{"compound": "amorphous multicomponent oxide with In, Ga and Zn cations in a mole ratio of 3:1:2", "system": "In atom (with a share of the trapped electrons; neighbours O at 2.24, 2.26, 2.29, 2.30 and 2.34 Å; nearest metal Ga at 2.61 Å; 2.34 Å from the defect) at interstitial H (charge -1; as a hydroxyl; nearest metals In at 2.3 Å, In at 2.4 Å, In at 2.4 Å, In at 2.8 Å and In at 2.9 Å)", "method": "LAK on r2SCAN geometries", "remark": "such values missed their lab check, which had only other elements; a learned potential made the glass; it may ionize in a larger cell; metals trap two of the electrons, and in HSE06 such forms are almost never as stable as charge +1", "¹¹⁵In quadrupolar coupling constant C_Q [MHz]": -196, "electric field gradient asymmetry parameter": 0.13}
{"compound": "the aqueous cleavage of the Si-N bond of Si(NH2)F2-NHSiH3 (a cluster model of silicon nitride) by F⁻", "system": "3 further explicit waters, etchant at 1 mol/L, associative path", "method": "LC-ωPBE-D3(BJ)/SMD//B3LYP-D4", "remark": "this method missed its lab check; in ωB97M-V/SMD it lies below a neighboring minimum, so is no barrier from that side", "Gibbs free energy of TS5 (H transfer) relative to the separated reactants at 25 °C [kJ mol⁻¹]": 6.7}
{"compound": "amorphous multicomponent oxide with In, Ga and Zn cations in a mole ratio of 1:3:6", "system": "Zn atom (bonded to 4 O; 3.77 Å from the defect) at an O vacancy holding one H (charge +1; as H on metal; the missing O was bonded to 1 In, 1 Ga and 2 Zn; nearest metals Ga at 1.9 Å, Zn at 2.0 Å, Zn at 2.4 Å, In at 2.8 Å and Zn at 3.6 Å)", "method": "r²SCAN", "remark": "such values missed their lab check; a learned potential made the glass", "⁶⁷Zn C_Q [MHz]": -15.6, "electric field gradient asymmetry parameter": 0.71}
{"compound": "3C-SiC (F-43m) containing 1.8×10²¹ cm⁻³ of substitutional Bi_Si (3.7% of the Si sublattice)", "system": "periodic array of neutral dopants, at the undoped r2SCAN lattice, no spin-orbit coupling", "method": "LAK on r2SCAN geometries", "remark": "the same calculation in HSE06 missed its lab check", "calculated doped-minus-undoped band gap difference using the host-like band edges [eV]": -0.056}